DFT results

The reaction C2F3O2* + H* → CF3COOH at a full inhibitor layer of CF3COOH (bound by CF3COOH + OH* → C2O2F3* + H2O; 3.4 per nm²) on amorphous SiO2 with 4.1 OH per nm² (1.45 nm² cell) was studied in transition-state theory on ωB97M-V//r2SCAN+rVV10 (remark: r2SCAN+rVV10 missed its lab check on layers' densities and losses; one patch of a glass that a learned potential made; the adsorbed product is no minimum; the slab has a lower form), where its Arrhenius activation energy of desorption of the gaseous product (250 °C) equals 0.60 eV and its log10 of the rate constant of desorption of the gaseous product in s⁻¹ (250 °C) equals 11.4.